Simulation summary

RuRhPtAl3 in Amm2, (010) surface, 4.2 Å film; hybrid DFT (HSE06) (remark: doubtful: it includes the strain energy of another functional's geometry); surface energy σ 2.3 J/m2
Ba8Ca(100) surface in I4/mmm, 19.1 Å thick; hybrid DFT (HSE06) (remark: doubtful: it includes the strain energy of another functional's geometry); surface energy σ 0.4 J/m2
Rh4SbZn3(100) surface in I4/mmm, 8.6 Å thick; r2SCAN+D3(BJ); surface energy σ 2.0 J/m2
VO2 in P-1, (100) surface, 13.8 Å film; hybrid DFT (HSE06) (remark: doubtful: it includes the strain energy of another functional's geometry); surface energy σ 1.1 J/m2
PtPd3Au2 in P4/mmm, (110) surface, 11.9 Å film; DFT (PBEsol); surface energy σ 1.7 J/m2
inverse Heusler CoFe2Ge(110) surface, 8.0 Å thick; hybrid DFT (HSE06) (remark: doubtful: it includes the strain energy of another functional's geometry); surface energy σ 1.2 J/m2
CoGa5Rh4(110) surface in P4/mmm, 6.3 Å thick; PET-OMat-S (machine-learned potential); surface energy σ 1.2 J/m2
CoGeHf(001) surface in Pnma, 10.7 Å thick; DFT (PBEsol); surface energy σ 2.7 J/m2
Mo5Ta4Ti(110) surface in P4/mmm, 9.0 Å thick; BEEF-vdW (remark: doubtful: it includes the strain energy of another functional's geometry); surface energy σ 2.7 J/m2
Au2Ti(101) surface in I4/mmm, 15.8 Å thick; WC (remark: doubtful: it includes the strain energy of another functional's geometry); surface energy σ 2.1 J/m2
PdAgZn2 in Fm-3m, (110) surface, 10.8 Å film; DFT (r2SCAN); surface energy σ 1.1 J/m2
BaRhCu2 in R-3m, (11-20) surface, 8.5 Å film; hybrid DFT (HSE06) (remark: doubtful: it includes the strain energy of another functional's geometry); surface energy σ 1.0 J/m2
Al9NbTi2(001) surface in Immm, 5.7 Å thick; PET-MAD-S 1.6 (machine-learned potential); surface energy σ 1.9 J/m2
AlIrRhZn(110) surface in F-43m, 4.2 Å thick; PET-OMAD-S (machine-learned potential); surface energy σ 2.1 J/m2
SrMgPd4Sn2 in R-3m, (11-20) surface, 4.5 Å film; DFT (r2SCAN); surface energy σ 0.9 J/m2
Au3Hf2(110) surface in I4/mmm, 9.8 Å thick; DFT (r2SCAN); surface energy σ 1.4 J/m2
Al2Mo(001) surface in Cmcm, 9.2 Å thick; SCAN+rVV10 (remark: doubtful: it includes the strain energy of another functional's geometry); surface energy σ 2.6 J/m2
ThSi2-type yttrium disilicide(110) surface in I4_1/amd, 8.3 Å thick; r2SCAN+SOC; surface energy σ 0.7 J/m2
Cu3Au-type Ir3Ta(311) surface, 3.5 Å thick; DFT (PBEsol); surface energy σ 3.6 J/m2
HfPd3(0001) surface in R-3m, 11.5 Å thick; r2SCAN+D3(BJ); surface energy σ 2.1 J/m2
Ag2CdS3SiTe(010) surface in Cm, 7.9 Å thick; DFT (PBEsol); surface energy σ 0.3 J/m2
CrIrTiZn(110) surface in F-43m, 8.5 Å thick; DFT (PBEsol); surface energy σ 2.4 J/m2
Cl2FRb(010) surface in Cm, 9.2 Å thick; DFT (r2SCAN); surface energy σ 0.1 J/m2
BeCdO2 in I-42d, (110) surface, 8.2 Å film; r2SCAN+rVV10 (remark: doubtful: it includes the strain energy of another functional's geometry); surface energy σ 1.3 J/m2
Cu3NiPt2(100) surface in C2/m, 15.6 Å thick; DFT (r2SCAN); surface energy σ 2.1 J/m2
NiSc3Zn2(110) surface in P4/mmm, 9.1 Å thick; DFT (r2SCAN); surface energy σ 1.4 J/m2
CoPt3(11-20) surface in R-3m, 5.4 Å thick; MEAM (force field); surface energy σ 2.2 J/m2
B2CoLaRu(100) surface in I-4m2, 9.4 Å thick; BEEF-vdW (remark: doubtful: it includes the strain energy of another functional's geometry); surface energy σ 2.2 J/m2
LaMg2Pd2(100) surface in I4/mmm, 8.2 Å thick; DFT (PBEsol); surface energy σ 1.1 J/m2
TiCo2Al2 in I4mm, (110) surface, 11.9 Å film; DFT (PBEsol); surface energy σ 2.1 J/m2
CeNi2As2 in P4/nmm, (100) surface, 6.3 Å film; MACE-MPA-0 (machine-learned potential); surface energy σ 1.0 J/m2
Cs2GeBr6 in Fm-3m, (111) surface, 12.3 Å film; HISS+SOC (remark: doubtful: it includes the strain energy of another functional's geometry); surface energy σ 0.1 J/m2